QSGW run on Ba₂ZnN₂ (I4/mmm, no. 139) finished: calculated Eg = 2.21 eV
r²SCAN run on Hf₃TaO(111) surface (Pm3̄m, no. 221) finished: surface energy γ = 2.09 J/m^2
HSE06 run on DyZnPO (R3̄m, no. 166) (remark: 4f levels left out) finished: calculated min. direct gap = 2.01 eV, calculated Eg (with SOC) = 1.92 eV
r²SCAN run on MgZn₂S₃ (Cmc2₁, no. 36) finished: r2SCAN high-frequency relative permittivity = 4.77